Calculated properties

- W-doped polar orthorhombic (Pca2_1) Hf₀.₅Zr₀.₅O₂ with W on 6.25% of the cation sites and compensating vacancies on 3.12% of the cation sites, fully relaxed (zero stress), one Zr₁₅Hf₁₄W₂O₆₄ SQS realization, single ferroelectric domain, Voigt axes 1 ∥ long lattice vector and 3 ∥ P counted from fluorite: r2SCAN meta-GGA (remark: not checked against measurements) elastic constant C44 79 GPa, elastic constant C55 73 GPa, elastic constant C66 113 GPa
- Mo3Si (space group Pm-3n), (211) surface, outer planes as cut: Mo2/Mo2Si2/Mo2/Mo2 at depths of 0.0/0.5/1.0/2.0 Å: rev-vdW-DF2 (remark: not checked against measurements) surface energy 2.93 J/m²
- clean Mo(110) surface, inhibitor layer of methoxytrimethylsilane (bound by SiMe3(OMe) → SiC4H11O* + ½ H2), supercell area of 1.54 nm²: rev-vdW-DF2//r2SCAN+rVV10 (remark: r2SCAN+rVV10 missed its lab check on layers' densities and losses) saturation coverage (until sites run out or further molecules gain over 0.9 eV less than the first) 2.6 molecules per nm²
- MoSi₂ (space group I4/mmm), Co_{Si}: RPBE local magnetic moment of the Co defect atom along the cell's 1.60 μB
- gas-phase reaction Ru(C2H5)Cp(CO) + Si(OH)(OSiH3)3 → RuH(OSi(OSiH3)3)(C2H5)Cp(CO), second reactant: a molecular model of a lone silanol; surface modeled: silica: r2SCAN-D4//ωB97X-D3(BJ) (remark: not checked against measurements; a species has a lower, rearranged form) reaction enthalpy at 298 K 3.3 kJ/mol
- amorphous In-Ga-Zn-O (In:Ga:Zn = 1:3:2), nearest metal to an H on metal at an O vacancy holding one H (charge -1; with two electrons trapped on metals): r2SCAN ΔSCF (remark: not checked against measurements; a learned potential made the glass; some sites may ionize in a larger cell; some sites aren't minima in HSE06; some sites include a lasting rearrangement of the glass; most sites are probably less stable than at charge +1) scatter (1σ) of the core-level Zn 2p binding-energy shift (over 6 sites where that is Zn) 0.23 eV
- amorphous W2N, melt-quenched, atoms at rest: LDA + Kubo-Greenwood on PBEsol geometries (remark: the same calculation in r2SCAN missed its lab check on glasses; a learned potential made the glass) residual resistivity 176 μΩ cm
- Me-amd ligand loss from AlH(Me-amd)* to give AlH* and Me-amd* on the (111) surface of iridium, Me-amd: N,N'-dimethylacetamidinate: rev-vdW-DF2 Al-N distance in the transition state (breaking bond) 2.58 Å, magnitude of the transition state's imaginary frequency (rigid slab) 140 cm-1, net Bader charge on the adsorbate in the transition state 1.03 e, zero-point correction to the forward barrier 0.01 eV